Simulation summary

formula  symmetry  case  theory  computed E$_{gap}$ [eV]  measured
IrNi$_2$InC  P4/mmm  -  PBEsol  0.00  -
PbCd2S3  Imm2  +4.5% uniaxial strain along [001]  AM05  1.78  -
MgZn$_2$C$_3$N$_6$  C2/m  -  r²SCAN  2.89  -
MgCdSSe  P3m1  under an applied pressure of 8 GPa  HSE06  2.71  -
Cd$_4$S$_2$SeTe  P4mm  -  HSE06  0.00  -
AgYSSe  R3m  on the lattice of NaYSSe  HISS  3.08  -
Zr3Se4TeS  Cm  -  HSE06  0.84  -
Y4AuZn2Al  R-3m  -  vdW-DF-C09  0.00  -
Zn$_2$HgSTe$_2$  Imm2  with the lattice vectors of Cd$_2$HgSTe$_2$  HSE06  0.72  -
NbS  Pnma  with the lattice vectors of VS  HSE06  0.00  -
ZnTe  P-3m1  -  PBEsol+D3(BJ)  0.91  ZnTe (sphalerite, F-43m): band gap 2.2 eV
SrSnS2  R-3m  on the lattice of SrPbS2  DD-r2SCANH  2.18  -